First-principles data

DFT (PBEsol) predicts that magnesium oxide (MgO) (P4_2/mnm, No. 136) (-1% [001] uniaxial strain) has an average transverse strain of 0.433 %.
r2SCAN meta-GGA gives alpha2-Ti3Ga (+1.5% [11-20] uniaxial strain) an average transverse strain of -0.478 %.
r2SCAN meta-GGA gives the Fe-Pd-Ni compound FePdNi2 (R3m, No. 160) (-1% [0001] uniaxial strain) an average transverse strain of 0.277 %.
DFT (PBEsol) gives GaAlAsSb (R3m, No. 160) (+1.5% [0001] uniaxial strain) an average transverse strain of -0.298 %.